* sinoite (disilicon dinitride oxide), Fe dopant on a Si site, charge +1, spin 3/2, about C1 symmetry, nucleus: Si with 1 O at 1.61 Å and 3 N at 1.71 to 1.76 Å, 2.99 Å from the atom with the most spin: DD-PBE0 on HSE06 geometries (remark: the ground state is unsure) atomic spin population (Voronoi partitioning) 0.008 electrons
* monoclinic HfO2 (P21/c), interstitial Hf, charge -1, spin 1/2, about C1 symmetry, nucleus: Hf with 7 O at 2.08 to 2.32 Å and 1 Hf at 2.61 Å, 2.61 Å from the atom with the most spin: r2SCAN on HSE06 geometries atomic spin population (Voronoi partitioning) 0.112 electrons
* hexagonal lanthanum oxide, O self-interstitial, charge +1, spin 1/2, about Ci symmetry, nucleus: La with 7 O at 2.29 to 2.73 Å, 2.6 Å from the atom with the most spin, mean of 2 alike: r2SCAN on HSE06 geometries (remark: this charge is never the stable one) atomic spin population (Voronoi partitioning) -0.001 electrons
* beta-silicon carbide, complex of an O dopant on a C site and a vacancy on the Si sublattice, 3C polytype, charge 0, spin 1, about C3v symmetry, nucleus: Si with 4 C at 1.88 to 1.89 Å, 4.65 Å from the atom with the most spin, mean of 3 alike: PBEsol on HSE06 geometries atomic spin population (Voronoi partitioning) 0.004 electrons